First-principles data

formula; space group; case; theory; remark; substitution energy [eV]
monoclinic ordered Cd₀.₇₅Zn₀.₂₅S₀.₇₅Se₀.₂₅; Pm, #6; Ag at the Zn position, 1 out of 4; PBEsol; -; 2.2
zincblende HgSe; -; Bi at the Se position, 1 out of 16; PBEsol; -; 1.4
monoclinic MgCo₃O₄; P2/m, #10; Ni at the Co position (site 1 of 2), 1 out of 12; PBEsol; -; 0.1
trigonal C₅Si; P3m1, #156; As at the C position (site 5 of 5), biaxially strained by +0.75% in the (0001) plane ({111} in cubic notation), substituted fraction 1/45; PBEsol; -; 3.6
B1 ZrN; -; Hf at the Zr position, 1 out of 16; PET-MAD-S 1.6 (machine-learned potential); -; 0.1
trigonal Cd₃Zn₃S₄Se₂; P3m1, #156; Ga at the Cd position (site 2 of 3), 1 out of 9; MACE-MPA-0 (machine-learned potential); -; 0.1
Ta5NbN6; Pmm2; C substituting for N (site 3 of 4), 1 in 12; r²SCAN+rVV10; doubtful: it includes the strain energy of another functional's geometry; 2.0
trigonal ZrSnS₂Te₂; P3m1, #156; Ta at the Zr position, 1 out of 4; PET-MAD-S 1.6 (machine-learned potential); doubtful: it includes the strain energy of another functional's geometry; 2.2
hexagonal Ti₅Ga₄; P6₃/mcm, #193; Pb at the Ga position (9-fold site), 1 out of 16; PBEsol; -; 0.8
orthorhombic TiO₂; Pnma, #62; Er at the Ti position, 1 out of 8; PET-OMat-S (machine-learned potential); -; 0.9
CoAl3; Pm-3m; Pb substituting for Al, 1 in 24; PET-MAD-S 1.6 (machine-learned potential); -; 2.9
tetragonal CdAl₂Te₄; I4₁/amd, #141; Ga at the Cd position, 1 out of 4; MACE-MPA-0 (machine-learned potential); -; 0.1
cubic Laves phase TaCo₂; -; Ni at the Co position, 1 out of 16; PBE; -; 0.0
trigonal Si₂CGe; P3m1, #156; As at the Ge position, 1 out of 9; r2SCAN; -; 0.0
FeB-type TiSi; -; As at the Si position, 1 out of 16; PET-OMAD-S (machine-learned potential); -; 0.3
Nb₂SC MAX phase; -; N at the C position, 1 out of 8; PBEsol; -; -0.6